{"formula": "monoclinic SnPbSi2O8", "sg": "C2/m", "xc": "DFT (PBEsol)", "remark": "doubtful", "static relative permittivity": 16.7}
{"formula": "monoclinic Sn3Se2Te", "sg": "P2_1/m", "case": "on the lattice of Pb3Se2Te", "xc": "HSE12s", "computed direct gap E_g,dir [eV]": 0.498}